BiBa₃N₆ (Pm-3) by DFT-r2SCAN -> net spin moment 0.00 μB per atom
NiTi₂ (Fd-3m) by DFT-r2SCAN (remark: the magnetic order is undecided) -> net spin moment 0.09 μB per atom
Mg2CdZn2Se5 (Imm2) by r²SCAN+rVV10 -> net spin moment 0.00 μB per atom
AcMoO3 (Pnma) by r²SCAN+U -> net spin moment 0.00 μB per atom
ScCdSbTe (P63mc) by DFT-r2SCAN -> net spin moment 0.00 μB per atom
Zn₉Fe₄ (I-43m) by DFT-r2SCAN -> net spin moment 0.80 μB per atom
Sc₄MgLi₂Ge₂Si₆O₂₄ (P-1) by PBE0 -> net spin moment 0.00 μB per atom
InCa₃O₂ (P6₃/mmc) by DFT-r2SCAN -> net spin moment 0.00 μB per atom
Al₂C (R-3m) by r²SCAN+D4 -> net spin moment 0.00 μB per atom
anti-ThCr2Si2-type BiLa₂O₂ by r²SCAN+rVV10 -> net spin moment 0.00 μB per atom
PbAg₂O₂ (C2/c) by DFT-HSE06 -> net spin moment 0.00 μB per atom
BiGeSe₃ (R-3) by HSE06+D3 -> net spin moment 0.00 μB per atom